DFT results

r2SCAN predicts that the copper zirconium oxide Cu₃ZrO₅ (P1̄, #2) has a formation energy of -1.71 eV per atom.

r2SCAN predicts that the yttrium palladium hydride Y₃PdH₅ (Pmmm, #47) has a formation energy of -0.76 eV per atom.

PBEsol predicts that the lithium copper scandium nitride Li₂CuScN₂ (R3̄m, #166) has a formation energy of -0.79 eV per atom.

r2SCAN+rVV10 gives the aluminum tantalum tungsten oxide AlTaWO₇ (P1̄, #2) a formation energy of -2.78 eV per atom.

r2SCAN gives the iridium zinc carbide IrZn₄C₃ (P1, #1) a formation energy of -0.10 eV per atom.

r2SCAN+U+rVV10 predicts that the vanadium molybdenum oxide V₂MoO₇ (Cm, #8) has a formation energy of -2.14 eV per atom.

r2SCAN+U gives Ti2Nb6O11 (C2/m) a formation energy of -2.70 eV per atom.

r2SCAN gives Na₂Cd₂OTe₂ (C2/m, #12) a formation energy of -0.92 eV per atom.

r2SCAN+rVV10 predicts that the mercury zinc oxide HgZn₂O₃ (P6̄2m, #189) has a formation energy of -1.00 eV per atom.

optB86b-vdW predicts that Cu₃Te₄Cl₄ (Fddd, #70) has a formation energy of -0.43 eV per atom.

r2SCAN gives TlAgS2 (P-1) (no spin) a formation energy of -0.17 eV per atom.

r2SCAN gives the manganese rhodium oxide MnRhO₄ (I4₁md, #109) a formation energy of -1.46 eV per atom.

r2SCAN gives the lithium nickel copper nitride Li₆Ni₂CuN₃ (C2/m, #12) a formation energy of -0.39 eV per atom.

r2SCAN+U gives the calcium magnesium oxide Ca₄MgO₅ (C2/m, #12) a formation energy of -3.18 eV per atom.

r2SCAN+U gives the platinum gold chromium oxide PtAu₂CrO₆ (Imma, #74) a formation energy of -0.88 eV per atom.

r2SCAN predicts that LiV2S4 (P-3m1) (no spin) has a formation energy of -1.12 eV per atom.

r2SCAN+rVV10 gives CuInZrTe4 (Pm) a formation energy of -0.58 eV per atom.

r2SCAN gives BaGa₂GeSiO₈ (C2/c, #15) (spin-paired calculation) a formation energy of -2.49 eV per atom.

r2SCAN gives the yttrium chromium molybdenum nitride YCrMoN₄ (Pmc2₁, #26) a formation energy of -0.90 eV per atom.

r2SCAN gives SrMn2Ge (P63/mmc) a formation energy of -0.18 eV per atom.

r2SCAN predicts that TaIrB (Pnma) has a formation energy of -0.65 eV per atom.

Measurements on FeB (orthorhombic, Pnma) find a formation enthalpy of -72.8 kJ/mol (298 K). r2SCAN predicts that iron monoboride (Cmcm, #63) has a formation energy of -0.27 eV per atom.

r2SCAN predicts that the calcium nickel zinc phosphide Ca₂NiZn₂P₃ (P6₃/mmc, #194) has a formation energy of -0.90 eV per atom.

r2SCAN gives the barium cobalt telluride BaCoTe₃ (P2₁/m, #11) a formation energy of -0.89 eV per atom.